Computed values

r²SCAN+rVV10 run on F-43m LiZnN(110) on Pnma GeS(100) finished: work of separation W_sep = 1.19 J/m2, shortest distance across the interface = 1.93 Å, interfacial dipole energy = -0.75 eV
r²SCAN with HSE06 band edges run on Mg5Ga2/c-BN(001) metal-semiconductor junction (remark: this method failed its lab check) finished: n-type barrier height = 3.06 eV, p-type barrier height = 2.73 eV